| Crystal | Symmetry | Method | Remark | Result |
|---|---|---|---|---|
| Li2AgPSe4 | #121 | DFT-PBEsol | - | directional harmonic mean hole mass ⟨1/mh*⟩⁻¹ 0.965 m_e; shear modulus (VRH average) 9.51 GPa; E_VRH 26.25 GPa; elastic constant C11 50.84 GPa; elastic constant C12 37.32 GPa; elastic constant C13 30.59 GPa |
| Ca6SeTe5 | #12 | DFT-r2SCAN | - | directional harmonic mean hole mass ⟨1/mh*⟩⁻¹ 0.366 m_e |
| CoAsO4 | #12 | TASK | doubtful | directional harmonic mean hole mass ⟨1/mh*⟩⁻¹ 5.023 m_e |
| Ca2ZnNAs | #11 | WC | - | directional harmonic mean hole mass ⟨1/mh*⟩⁻¹ 0.189 m_e |
| Sr5CaO6 | C2/m | vdW-DF3-opt2 | - | directional harmonic mean hole mass ⟨1/mh*⟩⁻¹ 0.844 m_e |
| Ca4MgTe5 | #71 | DFT-PBEsol | - | directional harmonic mean hole mass ⟨1/mh*⟩⁻¹ 0.336 m_e; shear modulus (VRH average) 25.59 GPa; E_VRH 63.79 GPa; maximum phonon frequency at Γ (simulation cell) 214.2 cm-1; Poisson's ratio (Hill) 0.246; polycrystalline P-wave velocity 4.100 km/s |
| HfGeO4 | I41/amd | revTPSS | - | directional harmonic mean hole mass ⟨1/mh*⟩⁻¹ 2.310 m_e |
| KRb2Tl3I6 | #12 | DFT-PBEsol | doubtful: it relaxed to a cell whose proportions differ from the given one's by over 8% | directional harmonic mean hole mass ⟨1/mh*⟩⁻¹ 1.188 m_e; shear modulus (VRH average) 6.09 GPa; E_VRH 16.00 GPa; maximum phonon frequency at Γ (simulation cell) 99.71 cm-1; energy of mixing ΔE_mix (reference states: RbTlI2 and KTlI2, both in space group R-3m) 0.819 meV per atom; Poisson's ratio (Hill) 0.315 |